DFT results

CH3CHCH2* → CH2CHCH2* + H* on Mo(110) by optB88-vdW//rev-vdW-DF2 (remark: the same calculation in rev-vdW-DF2 missed its lab check) → activation barrier from the adsorbed reactant 0.38 eV, energy of the transition state relative to the gas-phase reactant -1.25 eV